| Compound | Case | Method | Remark | Result |
|---|---|---|---|---|
| free-standing Hf₀.₅Zr₀.₅O₂ slab (parent phase: polar orthorhombic Pca21, orientation: (010), cation layers: 4) | polar axis: c, ordering: alternate Hf/Zr planes, surface substitution: O → 2 F, count on each face: 2 per 27 Å² cell | PBEsol on r²SCAN+rVV10 geometries | not checked against measurements; it may have no barrier to the lower form; only metastable | surface energy γ (mean of both faces, relative to the crystal and free HF and H2O at 0 K) -0.84 J/m^2; ΔE vs. bulk m-phase (P21/c) and free HF and H₂O at 0 K -294.6 meV per cation; total-energy change per oxygen atom of the bare film replaced by 2 F, with uptake of HF and release of H₂O (exothermic if negative) -2.182 eV; unsigned vacuum potential jump ΔV_vac between opposite faces 1.94 eV |
| isolated slab with 8 metal-atom layers built from bulk P42/nmc HfO₂ in the (112) orientation | indices w.r.t. 3.6×3.6×5.2 Å cell, O swapped for 2 Cl on both sides, 1× per side per 36 Å² | PBEsol on r²SCAN+rVV10 geometries | not checked against measurements; it may have no barrier to the lower form; only metastable | surface energy γ (mean of both faces, relative to the crystal and free HCl and H2O at 0 K) 0.54 J/m^2; ΔE vs. bulk m-phase (P21/c) and free HCl and H₂O at 0 K 288.7 meV per cation; total-energy change per oxygen atom of the bare film replaced by 2 Cl, with uptake of HCl and release of H₂O (exothermic if negative) -2.635 eV; unsigned vacuum potential jump ΔV_vac between opposite faces 0.00 eV |
| free-standing ZrO₂ slab (parent phase: polar orthorhombic Pca21, orientation: (100), cation layers: 8) | c as the polar axis, uptake of 2 H₂O per surface in a 26 Å² cell | PBEsol on r²SCAN+rVV10 geometries | the same calculation in r2SCAN+rVV10 missed its lab check | surface energy γ (mean of both faces, relative to the crystal and free H2O at 0 K) -0.19 J/m^2; adsorption energy per H₂O relative to the bare film (negative if favorable) -1.330 eV |